Q: What does r2SCAN ΔSCF on r2SCAN+rVV10 geometries give for a surface Ru atom (bonded to 6 Al and 4 Ru, and to 2 F of the adsorbate; 0.1 Å above the adsorbate-free surface's top heavy atom) beside reacted CF3 (split into CF (on Ru) and 2 × F (on Al and Ru)) on clean RuAl(110) (adsorbate coverage of 1.00 per nm²) (remark: its lab check passed, but had no case like this; other products may be lower)?
A: The Ru 3d5/2 binding energy shift relative to the substrate peak is -0.11 eV, the Ru 3d5/2 initial-state shift vs. the substrate line is 0.15 eV and the final-state relaxation term in BE(Ru 3d5/2) − BE(substrate Ru 3d5/2) is -0.26 eV.

Q: What does r2SCAN ΔSCF on r2SCAN+rVV10 geometries give for a Ru atom (in C14H16Ru; bonded to 10 C, and to Ru of the surface) of reacted Ru(EtCp)2 (split into C14H16Ru (on Ru) and 2 × H (on Ru)) on bare Ru(0001) slab (adsorbate coverage of 0.99 per nm²) (remark: not checked against measurements; other products may be lower; less sure for a transition metal in a compound)?
A: The core-level Ru 3d5/2 binding-energy shift (relative to Ru bonded to 10 C in gaseous Ru(EtCp)2, after adding the adsorbate-free surface's work function) is -0.04 eV, the initial-state part of the Ru 3d5/2 shift (relative to Ru bonded to 10 C in gaseous Ru(EtCp)2, after adding the adsorbate-free surface's work function) is 2.31 eV and the final-state (screening) part of the Ru 3d5/2 shift (relative to Ru bonded to 10 C in gaseous Ru(EtCp)2, after adding the adsorbate-free surface's work function) is -2.35 eV.

Q: What does PBEsol ΔSCF on r2SCAN+rVV10 geometries give for a Ru atom (in C8H8O2Ru; bonded to 6 C, and to O of the surface) of the adsorbed product of the step Ru(chd)(CO)3 → Ru(chd)(CO)2* + CO (chd = 1,3-cyclohexadiene) on α-cristobalite SiO2(101) with 4.9 single silanols per nm² (coverage 0.61 per nm²) (remark: not checked against measurements; the product may have lower forms; less sure for a transition metal in a compound)?
A: The core-level Ru 3d5/2 binding-energy shift (relative to Ru bonded to 7 C in gaseous Ru(chd)(CO)3) is -0.94 eV.

Q: What does RPBE ΔSCF on r2SCAN+rVV10 geometries give for a Ru atom (bonded to 4 O, and to N of the surface) of intact adsorbed RuO4 on clean TiN(100) (adsorbate coverage of 0.86 per nm²) (remark: not checked against measurements; partly dissociated, with a bond stretched by over 18%; less sure for a transition metal in a compound)?
A: The Ru 3d5/2 chemical shift from ruthenium bonded to 4 O in the free RuO4 molecule, vacuum-referenced by adding the adsorbate-free surface's work function is -11.85 eV.